Computed values

An O atom (bonded to 2 In and 1 Zn; 3.89 Å from the defect) at an O vacancy holding two H (charge +2; as one H on metal and a hydroxyl; the missing O was bonded to 2 Ga and 1 Zn; nearest metals Ga at 1.8 Å, Zn at 2.0 Å, Ga at 2.7 Å, Zn at 3.1 Å and Zn at 3.6 Å) in low-density non-crystalline InGaZnO4 (mass density 5.24 g/cm³) was studied in DFT (r2SCAN) (remark: such values missed their lab check; a learned potential made the glass), where its electric quadrupole coupling constant C_Q of the O-17 nucleus equals 3.75 MHz and its quadrupole asymmetry parameter η equals 0.20. An O atom (neighbours Ga at 1.88 Å (which has 5 O), Ga at 2.06 Å (5 O), Zn at 2.16 Å (5 O), In at 2.16 Å (5 O); 3.84 Å from the defect) at interstitial H (charge -1; as H on metal; nearest metals In at 1.8 Å, In at 2.2 Å, Ga at 2.9 Å, In at 3.0 Å and Zn at 3.7 Å) in amorphous In-Ga-Zn-O (In:Ga:Zn = 3:1:1) was studied in DFT (r2SCAN) (remark: such values missed their lab check; a learned potential made the glass; usually not the lowest form at this charge; includes a lasting rearrangement of the glass), where its electric quadrupole coupling constant C_Q of the O-17 nucleus equals 2.62 MHz and its quadrupole asymmetry parameter η equals 0.82. An O atom (bonded to 2 In and 1 Ga; 1.62 Å from the defect) at an O vacancy holding two H (charge +2; as one H on metal and a hydroxyl; the missing O was bonded to 1 In, 2 Ga and 1 Zn; nearest metals Ga at 1.7 Å, Ga at 2.2 Å, In at 2.4 Å, Zn at 2.5 Å and Zn at 3.6 Å) in amorphous In-Ga-Zn oxide (In:Ga:Zn = 1:2:1) was studied in DFT (r2SCAN) (remark: such values missed their lab check; a learned potential made the glass), where its electric quadrupole coupling constant C_Q of the O-17 nucleus equals 4.14 MHz and its quadrupole asymmetry parameter η equals 0.55. An O atom (bonded to 3 In at 1.99 to 2.11 Å) in amorphous In-Ga-Zn-O (In:Ga:Zn = 5:1:3) (undefected host, quenched structure no. 4) was studied in r2SCAN with semicore states (remark: such values missed their lab check; a learned potential made the glass), where its electric quadrupole coupling constant C_Q of the O-17 nucleus equals -3.99 MHz. An O atom (bonded to 2 In and 1 Zn; 3.36 Å from the defect) at interstitial H (charge -1; as H on metal; nearest metals Ga at 1.7 Å, In at 1.9 Å, Zn at 2.2 Å, Ga at 3.0 Å and In at 3.4 Å) in amorphous In-Ga-Zn oxide (In:Ga:Zn = 3:1:2) was studied in DFT (r2SCAN) (remark: such values missed their lab check; a learned potential made the glass; the structure isn't a minimum in HSE06; usually not the lowest form at this charge), where its electric quadrupole coupling constant C_Q of the O-17 nucleus equals 4.33 MHz and its quadrupole asymmetry parameter η equals 0.64. An O atom (bonded to 2 Ga and 1 Zn at 1.83 to 1.98 Å) in amorphous In-Ga-Zn-O (In:Ga:Zn = 1:3:2) (undefected host, quenched structure no. 2) was studied in DFT (r2SCAN) (remark: such values missed their lab check; a learned potential made the glass), where its electric quadrupole coupling constant C_Q of the O-17 nucleus equals 3.91 MHz and its quadrupole asymmetry parameter η equals 0.16. An O atom (bonded to 2 In, 1 Ga and 1 Zn at 1.90 to 2.40 Å) in amorphous In-Ga-Zn oxide (In:Ga:Zn = 2:1:2) (defect-free, quenched sample 3) was studied in LAK on r2SCAN geometries (remark: such values missed their lab check; a learned potential made the glass), where its electric quadrupole coupling constant C_Q of the O-17 nucleus equals 1.11 MHz. Within DFT (r2SCAN), an O atom (bonded to 4 In; 2.78 Å from the defect) at an O vacancy (charge 0; the missing O was bonded to 4 In; nearest metals In at 1.9 Å, In at 2.2 Å, In at 2.6 Å, In at 2.7 Å and Zn at 3.2 Å) in amorphous In-Ga-Zn-O (In:Ga:Zn = 2:1:1) (remark: such values missed their lab check; a learned potential made the glass) is found to have an electric quadrupole coupling constant C_Q of the O-17 nucleus of -1.93 MHz and a quadrupole asymmetry parameter η of 0.71.